{"formula": "ScNiGe₃ (scandium nickel germanide)", "sg": "No. 65", "case": "(131) surface", "xc": "PET-MAD, on structures that it relaxed and DFT didn't", "remark": "on (131), with the saddle 0.60 eV below the gas", "Ea(H₂S(g) dissociative adsorption, MLIP//MLIP) [eV]": 0.00}